DFT results

At the r²SCAN ΔSCF on r²SCAN+rVV10 geometries level, a surface Ti atom (bonded to 8 Si, and to C of the adsorbate; level with the adsorbate-free surface's top heavy atom) beside reacted GaEt3 (split into C4H10Ga (on Si and Ti) and C2H5 (on Si and Ti)) on clean C54-TiSi₂(001) (surface coverage 0.64 nm⁻²) (remark: its lab check passed, but had no case like this; the thin slab distorts; the surface is metastable, as it has a lower form; other products may be lower) shows a core-level Ti 2p3/2 binding-energy shift (relative to the substrate's own line) of 0.39 eV, an initial-state part of the Ti 2p3/2 shift (relative to the substrate's own line) of 0.72 eV and a final-state (screening) part of the Ti 2p3/2 shift (relative to the substrate's own line) of -0.33 eV.
According to r²SCAN ΔSCF on r²SCAN+rVV10 geometries, a Ti atom (bonded to 4 F, and to Ir of the surface) of intact adsorbed TiF4 on clean (111) surface of iridium (surface coverage 0.98 nm⁻²) (remark: not checked against measurements; less sure for a transition metal in a compound) has a core-level Ti 2p3/2 binding-energy shift (relative to Ti bonded to 4 F in gaseous TiF4, after adding the adsorbate-free surface's work function) of -5.71 eV, an initial-state part of the Ti 2p3/2 shift (relative to Ti bonded to 4 F in gaseous TiF4, after adding the adsorbate-free surface's work function) of -1.11 eV and a final-state (screening) part of the Ti 2p3/2 shift (relative to Ti bonded to 4 F in gaseous TiF4, after adding the adsorbate-free surface's work function) of -4.60 eV.
According to PBEsol ΔSCF on r²SCAN+rVV10 geometries, a surface Ti atom (bonded to 5 O, and to Cl of the adsorbate; 1.4 Å below the adsorbate-free surface's top heavy atom; one of 2 alike) beside the adsorbed product of the step MoO2Cl2 → MoO2Cl* + Cl* on bare r-TiO₂(110) (rutile phase) (surface coverage 0.87 nm⁻²) (remark: its lab check passed, but had no case like this; the product may have lower forms; less sure, as electrons probably drifted into a level that the hole pulls down; less sure for a transition metal in a compound) has a core-level Ti 2p3/2 binding-energy shift (relative to the substrate's own line) of 0.07 eV.
According to HSE06 ΔSCF on r²SCAN+rVV10 geometries, a Ti atom (bonded to 4 O) of gaseous tetraethoxotitanium (Ti(OEt)4) (molecule in vacuo) (remark: less sure for a transition metal in a compound) has a core-level Ti 2p3/2 binding-energy shift (relative to Ti bonded to 4 Cl in gaseous TiCl4) of -2.32 eV.
At the PBEsol ΔSCF on r²SCAN+rVV10 geometries level, a surface Ti atom (bonded to 5 N, and to F of the adsorbate; 0.1 Å below the adsorbate-free surface's top heavy atom; one of 2 alike) beside reacted octafluorocyclobutane (split into C4F6 (on Ti) and 2 × F (on Ti)) on clean TiN(100) slab (surface coverage 0.86 nm⁻²) (remark: its lab check passed, but had no case like this; other products may be lower) shows a core-level Ti 2p3/2 binding-energy shift (relative to the substrate's own line) of 0.10 eV.
According to PBEsol ΔSCF on r²SCAN+rVV10 geometries, a Ti atom (bonded to 4 I, and to Ni of the surface) of intact adsorbed TiI4 on clean NiAl(110) slab (surface coverage 1.08 nm⁻²) (remark: not checked against measurements; at best metastable, as a reacted form is lower; less sure for a transition metal in a compound) has a core-level Ti 2p3/2 binding-energy shift (relative to Ti bonded to 4 I in gaseous titanium tetraiodide, after adding the adsorbate-free surface's work function) of -3.40 eV.
According to PBEsol ΔSCF on r²SCAN+rVV10 geometries, a Ti atom (bonded to 4 N, and to O of the surface) of intact adsorbed Ti(NMe2)4 on clean a-InGaZnO₄ slab (surface coverage 0.86 nm⁻²) (remark: not checked against measurements; one small patch, and a learned potential made the glass; at best metastable, as a reacted form is lower; less sure for a transition metal in a compound) has a core-level Ti 2p3/2 binding-energy shift (relative to Ti bonded to 4 N in gaseous Ti(NMe2)4) of 1.43 eV.
At the HSE06 ΔSCF on r²SCAN+rVV10 geometries level, a Ti atom (in C3H11HfO6Ti; bonded to 4 O) of the adsorbed product of the step Hf-O-H* + Ti(OMe)4 → Hf-O-Ti(OMe)3* + MeOH (earlier: HfCl4 binds at O-H and loses Cl as HCl, then H2O replaces the grafted group's Cl with OH, releasing HCl (three times)) on low-cristobalite SiO₂ (101) facet terminated by single silanols at 4.9/nm² (surface coverage 0.61 nm⁻²) (remark: not checked against measurements; the product may have lower forms; less sure for a transition metal in a compound) shows a core-level Ti 2p3/2 binding-energy shift (relative to Ti bonded to 4 O in gaseous Ti(OMe)4) of 0.72 eV.
At the HSE06 ΔSCF on r²SCAN+rVV10 geometries level, a Ti atom (bonded to 4 N, and to 2 Si of the surface) of intact adsorbed Ti(NMe2)4 on clean Si(100)-p(2×2) with buckled dimers (surface coverage 0.85 nm⁻²) (remark: not checked against measurements; partly dissociated, with a bond stretched by over 18%; less sure, as electrons probably drifted into a level that the hole pulls down; less sure for a transition metal in a compound) shows a core-level Ti 2p3/2 binding-energy shift (relative to Ti bonded to 4 N in gaseous Ti(NMe2)4) of 0.05 eV.